DFT results

1. amorphous In-Ga oxide (In:Ga = 1:2), Ga atom (bonded to 4 O at 1.87 to 1.92 Å), defect-free, quenched sample 3: HSE06 on r²SCAN geometries (remark: such values missed their lab check; a learned potential made the glass) C_Q(⁷¹Ga) -13.0 MHz
2. ordered Ga₀.₈₇₅Al₀.₁₂₅As in F4̄3m, no. 216, Au replacing Al (AuAl), ordered alloy: r²SCAN (remark: this charge state isn't settled) Bader charge of the Au atom in charge state 0 -0.24 e
3. clean anatase TiO₂(101) surface, Cl atom (bonded to Ti of the surface) of reacted SiCl4 (split into Cl3Si (on O and Ti) and Cl (on Ti)), coverage 0.86 × 10¹⁴ cm⁻²: r²SCAN ΔSCF on r²SCAN+rVV10 geometries (remark: its lab check passed, but had no case like this; other products may be lower) Cl 2p3/2 core-level binding energy (CLBE, from the surface's pre-adsorption vacuum level, aligned to one measured peak) 203.16 eV
4. reaction [CH3][N]1[SiH]2[N]([CH3])[C]12[CH3]* → cyclo[C(CH3)(NCH3)N(CH3)SiH]* on Co(0001): rev-vdW-DF2 (remark: not checked against measurements) energy of reaction with all species adsorbed separately 0.91 eV